P21/c-phase HfO2 with 75% Zr on cation sites, the dopants filling adjacent cation planes in turn, with the plane normal along the polar phase's b axis, no external stress, supercell composition Zr24Hf8O64; hybrid DFT (HSE06); theoretical band gap E_g (counting any defect levels): 5.37 eV